Calculated properties

We ran DFT-LDA on wurtzite ZnO with Mg on 66.7% of the cation sites ((0001) film at +2% biaxial strain, one quasi-random Mg32Zn16O48 cell) (remark: not checked against measurements) and found that its κ_⊥ (static, perpendicular to c, fixed strain) is 6.49 and its low-frequency dielectric constant for E ∥ c, clamped cell is 8.70. We ran HSE06 on r²SCAN geometries on a Zn atom (bonded to 4 O at 1.87 to 2.01 Å) in a-InGaZnO4 obtained at a quenching rate of 270 K ps⁻¹ (no defects, quench #3) (remark: such values missed their lab check; a learned potential made the glass) and found that its ⁶⁷Zn NMR quadrupolar coupling parameter C_Q is -22.6 MHz. When host Ga-O bond close to the interface of an amorphous Al2O3 film on amorphous InGaZnO4 (1.1 Å into the amorphous InGaZnO4 from interface 2, total charge 0, reaction: Ga-O + H2 → Ga-H + H-O) is calculated with r²SCAN (remark: one path at one site in one model; may include a change elsewhere in the stack; the bonds that change differ from those named; not checked against measurements), the energy barrier from the initial state to the transition state is 0.60 eV, the reverse activation energy is 0.12 eV and the reaction energy is 0.49 eV. We ran optB88-vdW//rev-vdW-DF2 on the reaction Rh(acac)* → Rh* + acac* on Al/Rh-terminated RhAl(110) (acac: acetylacetonate) (remark: this method puts whole depositions too far uphill) and found that its Δ_rE for separately adsorbed species is 0.30 eV. When Al on C's site next to N on C's site in C [Fd-3m] (charge 0, atom: N with 3 C at 1.51 Å and 1 Al at 1.76 Å, part of the defect) is calculated with PBEsol ΔSCF on r²SCAN geometries (remark: such values missed their lab check), the ΔE_B(N 1s) relative to N_C (q = +1) is -2.31 eV. When gaseous LiF (name: lithium fluoride) is calculated with B2GP-PLYP-D3(BJ)//ωB97X-D3(BJ), the adiabatic electron affinity EA_ad is 0.36 eV. When Sn(NMe2)4 adsorbed on α-cristobalite SiO2(101) with 2.4 OSiMe3 and 2.4 OH per nm² (coverage 0.61 per nm², reacted: split into SnC4H12N2 (unbound), C2H6N (on Si) and C3H9N (with CH3 from the surface, unbound), 2 Sn-N bonds opened) is calculated with r²SCAN+rVV10 (remark: not checked against measurements; one of several forms of this termination; other products may be lower), the adsorption energy with surface reaction, referenced to the gas-phase molecule (exothermic negative) is -1.45 eV. When an extra Na atom in amorphous SiO2 of ordinary density, built by bond switching (charge +1, mean over cells) is calculated with HSE06 on r²SCAN geometries (remark: not checked against measurements; the glass is a bond-switching model), the diffusion barrier for 10 Å of travel starting at the global-minimum site is 0.42 eV. When hexagonal RuHfP is calculated with LAK (remark: not checked against measurements; the lattice has imaginary phonons at 295 K in one or more functionals), the total Fermi surface area, summed over both spins is 18.9 Å⁻², the v_F (Fermi-surface average) is 3.06 ×10⁵ m/s and the DOS at E_F is 0.725 states/(eV atom). When MoOCl4(ads) → MoOCl3(ads) + Cl(ads) on Mo(321) at an O precoverage of 10.8 nm⁻² (simulation cell of 1.11 nm² in the surface plane) is calculated with harmonic transition-state theory on r²SCAN+rVV10//rev-vdW-DF2 (remark: the same calculation in rev-vdW-DF2 missed its lab check on clean surfaces' barriers; the layer rearranges into a higher form than its reference, and a lower one may exist; it may split as it lands; the barrier may be too high, as the path starts above the reactants' lowest state; may be too fast, as any rise to the separated fragments isn't counted), the log10 of the forward rate constant in s⁻¹ at 200 °C is 3.4, the log10 of the forward rate constant in s⁻¹ at 300 °C is 5.1 and the log10 of the forward rate constant in s⁻¹ at 400 °C is 6.2. When the gas-phase insertion TiBr4 + SiH2 → Ti(SiH2Br)Br3 is calculated with PBE0-D3(BJ)//ωB97X-D3(BJ) (remark: the same calculation in ωB97M-V missed its lab check on transition metals' reaction enthalpies), the ΔH_r(T = 298 K) is -175.0 kJ/mol. We ran ωB97M-V//ωB97X-D3(BJ) on the dissociation of gaseous GaHI⁺ into GaH and I⁺ (remark: not checked against measurements) and found that its 0 K dissociation energy is 4.72 eV. When Co on In's site in wurtzite InN [P63mc] is calculated with HSE (remark: an unsure finite-size correction; less sure for a partly filled d or f shell; a charge may not be stable; this method missed its lab check), the (+/0) charge transition level above the VBM is 0.08 eV and the (+/0) charge transition level below the CBM is 0.59 eV. When gaseous SnMe3(NC4H8) (name: trimethyl(pyrrolidino)tin) is calculated with ωB97M-V without VV10//ωB97X-D3(BJ), the permanent dipole moment is 0.80 D. We ran r²SCAN+rVV10//rev-vdW-DF2 on the reaction cyclo[CH2CHCHCHCHCH]* → C6H6* + H* on Si-terminated tetragonal WSi2(112) (remark: not checked against measurements) and found that its Δ_rE for separately adsorbed species is -0.30 eV. When scandium and tantalum co-doped tetragonal-phase ZrO2 (P42/nmc), at 6.25% and 6.25% of cation sites, respectively (unstressed, disorder represented by a single Zr28Sc2Ta2O64 quasirandom cell) is calculated with HSE06 on r²SCAN+rVV10 geometries (remark: not checked against measurements), the HOMO offset relative to the polar orthorhombic Pca2_1 phase, with levels aligned at the anions is -0.16 eV and the anion-aligned conduction band edge, with the polar Pca21 phase's conduction band edge as zero is 0.09 eV.